DFT results

beta-N4Si3, nearest-neighbor v_Si–O_i pair, charge -3, spin 1/2, about Cs symmetry, nucleus: N with 2 Si at 1.61 to 1.62 Å, 3.65 Å from the atom with the most spin; HSE06; isotropic ¹⁴N hyperfine coupling a 5.72 MHz; axial ¹⁴N hyperfine coupling b (A∥ = a + 2b) 0.90 MHz; quadrupole coupling eQVzz/h of ¹⁴N 1.16 MHz; field-gradient asymmetry η 0.11; net spin on the atom (in its Voronoi cell) 0.017 electrons; net s spin on the atom (in its PAW sphere) 0.002 electrons
a free-standing (101) film of 4 cation layers cut from polar orthorhombic (Pca21) Hf0.5Zr0.5O2, polar axis c, Hf and Zr in alternate planes, with 1 × (OH⁻ added on the positive face and H⁺ added on the negative face) per 37 Å² cell; r2SCAN+rVV10 (remark: not checked against measurements; sensitive to the arrangement of H; the k-mesh can miss a band edge); ionisation energy (polarization's positive face) 6.10 eV; ionisation energy (polarization's negative face) 6.31 eV; electron affinity (polarization's positive face) 1.70 eV; electron affinity (polarization's negative face) 1.91 eV; calculated band gap (counting any surface states) 4.40 eV
α-gallium(III) nitride, technetium dopant on a gallium site, total magnetization (μB): 2 for q = +2, 1 for q = +1; HISS + one-dimensional multiphonon theory with HSE06 coupling (remark: such values missed their lab check badly, and real capture can be far faster); direct multiphonon capture cross-section at 300 K (hole capture at charge +1) 2.4e-23 cm²
diamond cubic Si, nearest-neighbor C_Si–C_i pair, charge -1, spin 1/2, about C2v symmetry, nucleus: C with 1 C at 1.44 Å and 2 Si at 1.89 Å, part of the defect and with the most spin; r2SCAN on HSE06 geometries; net spin on the atom (in its Voronoi cell) 0.593 electrons
clean NiAl(110) with adsorbed N2O, 1.08 intact molecules per nm²; r2SCAN+rVV10 (remark: this method missed its lab check; at best metastable, as a reacted form is lower in r2SCAN+rVV10); adsorption energy (negative if bound) -1.37 eV
amorphous ternary oxide containing indium and zinc in a mole ratio of 2 to 1, In atom (bonded to 5 O; 2.83 Å from the defect) at interstitial H (charge -1; as H on metal; nearest metals Zn at 1.7 Å, In at 2.0 Å, Zn at 2.7 Å, In at 2.8 Å and In at 3.2 Å); r²SCAN (remark: not checked against measurements; a learned potential made the glass; usually not the lowest form at this charge; without the cell's charged background, about 0.2 eV higher per unit of positive charge; with the core hole its sign may differ); initial-state In 1s binding-energy shift (relative to its element's mean in the defect-free film) -0.01 eV; initial-state In 1s binding-energy shift (relative to the same atom without the defect) 0.09 eV
clean W(100) surface, one impact of a neutral 25 eV He atom, normal incidence, impact parameters 0.81 Å to top-layer W and 1.67 Å to W at depth 1.5 Å, slab at 0 K, depth measured from the topmost host atom, positive inward; r2SCAN molecular dynamics (remark: one trajectory, not a mean); kinetic energy of the projectile (at 48 fs) 16.85 eV
MoP (P-6m2, no. 187), vacancy-assisted Ru migration, P-site substitutional–vacancy pair, vacancy also on the P site; r²SCAN (remark: not checked against measurements; the host rearranges differently round the pair and the lone vacancy); solute-vacancy binding energy (positive if they attract) 1.00 eV
the gas-phase dissociative ionization e⁻ + NiCl(NH2) → Ni(NH2) + Cl⁺ + 2 e⁻; CCSD(T)//ωB97X-D3(BJ) (remark: not checked against measurements; spin-contaminated); thermochemical threshold energy at 0 K 17.10 eV
rocksalt MgO, C_O, charge +2, spin 1, about C2v symmetry, nucleus: Mg with 6 O at 2.02 to 2.38 Å, 3.18 Å from the atom with the most spin, mean of 2 alike; PBEsol on HSE06 geometries (remark: this charge is never the stable one); quadrupole coupling eQVzz/h of ²⁵Mg 6.58 MHz; net spin on the atom (in its Voronoi cell) 0.009 electrons
polar orthorhombic (Pca2_1) Hf0.5Zr0.5O2, Gd on 6.25% of cation sites, Sc on 6.25% of cation sites, compensating O vacancies on 3.12% of O sites, no applied stress, one SQS realization with cell contents Hf14Zr14Gd2Sc2O62; r²SCAN (remark: not checked against measurements; the polar phase is strongly distorted); Hill bulk modulus 198 GPa; Hill shear modulus 86 GPa
α-cristobalite SiO2(101) slab terminated by 4.9 single Si–OH groups per nm² of surface, etch step (*O)3SiF + HF(g) + iPrOH(g) → (*O)2SiF2 + *OH + CH3(CH(CH3)(OH))(g) (HF breaking the Si-O back bond, with iPrOH as the proton's relay), simulation box with 1.63 nm² in-plane area; HSE06-D3(BJ)//r2SCAN+rVV10 with a CCSD(T) cluster correction (remark: not checked against measurements; a better way to the gas may need less); desorption energy of the gaseous product 0.71 eV